{"formula": "Ag4PdNiSn2", "sg": "Pm, no. 6", "xc": "DFT-PBEsol", "near-Fermi-level density of states (DOS, window half-width ≈ 0.2 eV) [states/eV per atom]": 0.435}
{"formula": "Ag2Bi", "sg": "R-3m, no. 166", "xc": "DFT-PBE", "near-Fermi-level density of states (DOS, window half-width ≈ 0.2 eV) [states/eV per atom]": 0.308, "mean carrier speed at the Fermi energy [10⁵ m/s]": 10.80}
{"formula": "Ti2Fe4SnC", "sg": "P4/mmm, no. 123", "xc": "DFT-PBE", "remark": "doubtful", "near-Fermi-level density of states (DOS, window half-width ≈ 0.2 eV) [states/eV per atom]": 0.275}
{"formula": "Cu2Sb2Se5", "case": "two-dimensional (2D) nanosheet, -1% biaxial strain in its plane", "xc": "DFT-PBE", "near-Fermi-level density of states (DOS, window half-width ≈ 0.2 eV) [states/eV per atom]": 0.613, "strain-induced change in total energy [meV atom⁻¹]": 1.551, "mean in-plane 2D stress (positive = tensile) [N/m]": -1.505}
{"formula": "FeIr3Ni2Si3", "sg": "P3m1, no. 156", "xc": "DFT-PBEsol", "near-Fermi-level density of states (DOS, window half-width ≈ 0.2 eV) [states/eV per atom]": 0.676, "degree of spin polarisation around EF [%]": 9.08, "maximum site-projected spin moment [μ_B]": 1.470}
{"formula": "RuCoNi2", "sg": "F-43m, no. 216", "xc": "AM05", "near-Fermi-level density of states (DOS, window half-width ≈ 0.2 eV) [states/eV per atom]": 1.756, "mean carrier speed at the Fermi energy [10⁵ m/s]": 1.513, "degree of spin polarisation around EF [%]": 4.39, "maximum site-projected spin moment [μ_B]": 1.640}
{"formula": "B11 TiAg", "sg": "P4/nmm", "xc": "rSCAN", "near-Fermi-level density of states (DOS, window half-width ≈ 0.2 eV) [states/eV per atom]": 0.378, "mean carrier speed at the Fermi energy [10⁵ m/s]": 4.788}
{"formula": "W3Nb2", "sg": "Fmmm, no. 69", "xc": "DFT-PBE", "near-Fermi-level density of states (DOS, window half-width ≈ 0.2 eV) [states/eV per atom]": 0.546}
{"formula": "hcp Ag", "sg": "P63/mmc", "case": "+1.2% biaxial strain in the (10-10) plane", "xc": "DFT-PBEsol", "near-Fermi-level density of states (DOS, window half-width ≈ 0.2 eV) [states/eV per atom]": 0.289, "mean carrier speed at the Fermi energy [10⁵ m/s]": 13.06, "⟨σ∥⟩ (tension positive) [GPa]": 1.838}
{"formula": "ThTc2Si2", "sg": "I4/mmm, no. 139", "case": "+1.6% biaxial strain in the (001) plane", "xc": "WC+SOC", "near-Fermi-level density of states (DOS, window half-width ≈ 0.2 eV) [states/eV per atom]": 0.763}
{"formula": "ZrCu3O4", "sg": "P2/m, no. 10", "case": "at 1.5 GPa", "xc": "WC", "near-Fermi-level density of states (DOS, window half-width ≈ 0.2 eV) [states/eV per atom]": 0.448, "degree of spin polarisation around EF [%]": -54.80, "maximum site-projected spin moment [μ_B]": 0.455}
{"formula": "LaMn2SbBi", "sg": "P3m1", "xc": "DFT-PBE", "near-Fermi-level density of states (DOS, window half-width ≈ 0.2 eV) [states/eV per atom]": 0.594, "degree of spin polarisation around EF [%]": 6.87, "maximum site-projected spin moment [μ_B]": 3.486}